DFT results

When MgPtSn₂ (Imm2, #44) is calculated with r²SCAN, the crystallographic density Dx is 7.71 g/cm³, the energy above the lowest-energy combination of other phases is 125 meV atom⁻¹, the cohesive energy of the solid is 3.90 eV atom⁻¹ and the DOS(EF) is 0.35 per eV per atom.